At the r2SCAN+rVV10 level, a single W adatom on Ru(0001) with W in a quarter of its top layer (remark: the added element's arrangement is assumed) shows a closest Ru separation at the energetically most favourable adsorption site of 2.33 Å, a vertical distance above the outermost atom of the clean surface, at the minimum-energy site of 1.76 Å, a Bader charge at the lowest-energy site of 0.50 e and a Hirshfeld spin moment (absolute value) of the adsorbed atom at its global-minimum adsorption site of 0.00 μ_B.
At the r2SCAN+rVV10 level, a lone W adatom on the Ru-alloyed Al(111) surface, with Ru in 25% of top-layer sites (remark: the adatom is metastable, as it's lower once it enters or rearranges the surface; the adatom is partly embedded, or the surface buckles under it; functionals disagree on its spin; the added element's arrangement is assumed) shows a closest Ru separation at the energetically most favourable adsorption site of 2.36 Å, a vertical distance above the outermost atom of the clean surface, at the minimum-energy site of 0.95 Å and a Hirshfeld spin moment (absolute value) of the adsorbed atom at its global-minimum adsorption site of 1.25 μ_B.